Simulation summary

transition-state theory on HSE06-D3(BJ)//r2SCAN+rVV10 predicts that tetrakis(dimethylamido)hafnium adsorbed on a full inhibitor layer of pivalic acid (bound by tBuCOOH + NH2* → C5H9O2* + NH3; 3.4 per nm²), less one molecule per cell, on amorphous Si3N4 with 4.3 NH2 and 4.3 NH per nm² (1.16 nm² cell) (remark: not checked against measurements; one patch of a glass that a learned potential made; the slab has a lower form; with estimated vibrations) has an Arrhenius E_a for molecular desorption at 250 °C of 0.72 eV, a log10 k_des (k_des in s⁻¹) for desorption of the intact molecule at 150 °C of 10.5 and a log10 k_des (k_des in s⁻¹) for desorption of the intact molecule at 250 °C of 12.2. transition-state theory on r2SCAN+rVV10 predicts that MoO2Cl2 adsorbed on a full inhibitor layer of bis(dimethylamino)dimethylsilane (bound by SiMe2(NMe2)2 + H* → SiC4H12N* + C2H7N; 2.1 per nm²) on amorphous SiO2 with 4.1 OH per nm² (1.45 nm² cell) (remark: not checked against measurements; one patch of a glass that a learned potential made; the slab has a lower form; with estimated vibrations) has an Arrhenius E_a for molecular desorption at 400 °C of 0.86 eV, a log10 of the prefactor of molecular desorption in s⁻¹ at 400 °C of 17.5, a log10 k_des (k_des in s⁻¹) for desorption of the intact molecule at 250 °C of 9.2, a log10 k_des (k_des in s⁻¹) for desorption of the intact molecule at 400 °C of 11.1 and a log10 k_des (k_des in s⁻¹) for desorption of the intact molecule at 550 °C of 12.3. transition-state theory on rev-vdW-DF2//r2SCAN+rVV10 predicts that HfCl4 adsorbed on a full inhibitor layer of aniline (bound by aniline → C6H6N* + ½ H2; 2.6 per nm²), less one molecule per cell, on clean (110) facet of Mo (surface cell area 1.54 nm²) (remark: not checked against measurements; with estimated vibrations) has an Arrhenius E_a for molecular desorption at 250 °C of 2.42 eV, a log10 k_des (k_des in s⁻¹) for desorption of the intact molecule at 150 °C of -11.7, a log10 k_des (k_des in s⁻¹) for desorption of the intact molecule at 250 °C of -6.2 and a log10 k_des (k_des in s⁻¹) for desorption of the intact molecule at 350 °C of -2.4. transition-state theory on HSE06-D3(BJ)//r2SCAN+rVV10 predicts that dichlorobis(cyclopentadienyl)hafnium adsorbed on a full inhibitor layer of bis(dimethylamino)dimethylsilane (bound by SiMe2(NMe2)2 + H* → SiC4H12N* + C2H7N; 1.7 per nm²) on amorphous HfO₂ film surface with an areal OH density of 6.7/nm² (surface cell area 1.19 nm²) (remark: not checked against measurements; one patch of a glass that a learned potential made; with estimated vibrations) has an Arrhenius E_a for molecular desorption at 250 °C of 0.73 eV, a log10 k_des (k_des in s⁻¹) for desorption of the intact molecule at 150 °C of 8.9, a log10 k_des (k_des in s⁻¹) for desorption of the intact molecule at 250 °C of 10.6 and a log10 k_des (k_des in s⁻¹) for desorption of the intact molecule at 350 °C of 11.7.